[ωB97M-V//ωB97X-D3(BJ)] gaseous ZnEt2(AsH3), name: (arsine)diethylzinc: energy change of the cation on relaxation from the neutral geometry = -0.75 eV
[RPBE on rescaled r2SCAN geometries] Ru (P63/mmc), free-standing 1.35 nm thick (11-20) film, 10 monolayers, 300 K, transport along [0001] (remark: not checked against measurements; functionals differ widely on its moments): Sharvin conductance per width G_Sh/W at a Fermi-level offset of -0.2 eV = 19.2 G₀/nm, Sharvin conductance per width G_Sh/W at a Fermi-level offset of -0.1 eV = 18.8 G₀/nm, Sharvin conductance per width G_Sh/W at a Fermi-level offset of +0.1 eV = 19.1 G₀/nm, Sharvin conductance per width G_Sh/W at a Fermi-level offset of +0.2 eV = 21.0 G₀/nm
[r2SCAN+rVV10//rev-vdW-DF2] SiClI* dissociation to SiCl* + I* on Si-terminated RhSi(011), a MnP-type structure indexed with b < a < c (remark: the same calculation in rev-vdW-DF2 missed its lab check): activation energy from the adsorbed reactant = 0.36 eV
[ωB97M-V//ωB97X-D3(BJ)] the gas-phase dissociation In(CH2tBu)Cl2 → InCl2 + CH2tBu (remark: not checked against measurements): BDE at 0 K = 2.70 eV
[HSE06+D3(BJ)//r2SCAN+rVV10] W_2/SiO2(101) (α-cristobalite, 4.9 NH2 nm⁻²), putative global minimum, unreacted with the surface (remark: the same calculation in r2SCAN+rVV10 missed its lab check; rests on an intact structure that is metastable against reacting with the surface; the surface is metastable, as it has a lower form): binding energy per atom relative to free atoms (positive = bound) = 2.77 eV
[ωB97M-V//ωB97X-D3(BJ)] gaseous ScH, name: scandium monohydride (remark: a ground state's spin is unsure; spin-contaminated): anion relaxation energy (E_relaxed − E_neutral geometry) = -0.09 eV
[LAK on r2SCAN geometries] a-In–Ga–Zn–O with cation ratio In:Ga:Zn = 5:1:6, O atom (bonded to 4 In at 2.07 to 2.32 Å), no defects, quench #3 (remark: such values missed their lab check; a learned potential made the glass; the sign means little, as η is near 1): NQCC C_Q for ¹⁷O = -1.53 MHz
[HSE06] wurtzite BeO (P63mc), As on O's site (remark: the host's gap may be too narrow; not checked against measurements): (3+/2+) charge transition level above the VBM = 2.19 eV, (3+/2+) charge transition level below the CBM = 7.37 eV, (2+/+) charge transition level above the VBM = 2.89 eV, (2+/+) charge transition level below the CBM = 6.68 eV, (+/0) charge transition level above the VBM = 3.63 eV, (+/0) charge transition level below the CBM = 5.93 eV
[HSE06 on r2SCAN geometries] a-In–Ga–Zn–O with cation ratio In:Ga:Zn = 1:3:2, Ga atom (bonded to 4 O; 3.83 Å from the defect) at interstitial H (charge -1; as H on metal; nearest metals Ga at 1.6 Å, Ga at 2.5 Å, Zn at 2.8 Å, Zn at 2.9 Å and Zn at 3.4 Å) (remark: such values missed their lab check; a learned potential made the glass; usually not the lowest form at this charge; includes a lasting rearrangement of the glass): ⁷¹Ga quadrupole coupling constant (C_Q) = -12.6 MHz
[PBE0-D3(BJ)//ωB97X-D3(BJ)] gas-phase ion-pair formation e⁻ + ZrMeCl3 → ZrMeCl2⁺ + Cl⁻ + e⁻ (remark: not checked against measurements): E_th (thermochemical, 0 K) = 8.81 eV
[r2SCAN on r2SCAN+rVV10 geometries] HfO2(-111) (monoclinic, hydroxylated, 2.3 terminal OH nm⁻² + 2.3 bridging OH nm⁻²), surface O atom (bonded to O and 3 Hf; 2.2 Å below the adsorbate-free surface's top heavy atom; one of 2 alike) beside reacted ClF3 (split into ClF2 (on Hf) and F (on Hf)), surface coverage 0.76 nm⁻² (remark: other products may be lower): Bader atomic charge q(O) in the electronic ground state = -0.68 e, peak-to-peak variation of the initial-state oxygen 1s shift among like atoms = 0.29 eV
[r²SCAN] amorphous In-Ga-Zn oxide (In:Ga:Zn = 2:1:1), Ga atom (neighbours O at 1.87, 1.89, 1.90 and 1.92 Å; nearest metal In at 3.06 Å; 1.97 Å from the defect) at an O vacancy (charge +1; the missing O was bonded to 1 In, 1 Ga and 1 Zn; nearest metals Zn at 1.7 Å, Ga at 2.0 Å, In at 2.2 Å, Ga at 2.8 Å and Zn at 3.5 Å) (remark: not checked against measurements; a learned potential made the glass; it may ionize in a larger cell; this method's Ga and In couplings were 30 to 70% too small in two measured radicals; the isotropic part lacks core polarization; this form is never the stable one in HSE06): Fermi contact term of the ⁶⁹Ga nucleus = 93.0 MHz, gallium-69 principal hyperfine value of least magnitude = 84.0 MHz, intermediate-magnitude ⁶⁹Ga A-tensor principal component = 86.0 MHz, gallium-69 principal hyperfine parameter A of largest magnitude = 110 MHz
[PBEsol] interstitial N at the coincidence interface of Al-terminated θ-CuAl2(001) with TiN(001), area per solute 0.72 nm², supercell with 1:4 surface cells, rotation angle 0°, in-plane strains in TiN of 0.3% and 0.3% (remark: the same calculation in r2SCAN missed its lab check; an idealized interface, with no sites tried inside the TiN): Rice-Wang strengthening energy per solute atom (positive = strengthening, negative = embrittling), solute remaining on the TiN surface = 2.22 eV
[rev-vdW-DF2] CH3N(CH3)CH2CHNCH3 adsorbed on the Si-terminated CoSi2(111) surface: shortest N–Si bond length between adsorbate and surface = 1.75 Å, shortest C–Co bond length between adsorbate and surface = 2.10 Å, longest C-N bond length in the adsorbate = 1.49 Å, r(C–C) within the adsorbate = 1.53 Å
[PBE0-D3(BJ)/SMD//B3LYP-D4] the aqueous cleavage of the Si-Br bond of Si(SiH3)3-Br (a cluster model of silicon after a halogen's etch) by NH3, 3 further explicit waters, etchant at 1 mol/L, associative path (remark: this method missed its lab check; no saddle was found, so a constrained structure stands in for it): ΔG_TS2 relative to the free reactants (Si-Br breaking, T = 25 °C) = 30.9 kJ/mol
[r2SCAN+rVV10] Ir(111) with a terrace F coverage of 1.0 nm⁻², etch step *IrF4 + *F → IrF5(g) (the Ir is an adatom, and takes F from the terrace), 1.02 nm^2 surface supercell (remark: other bonds change too): ΔE_ZPE for the activation barrier = -0.02 eV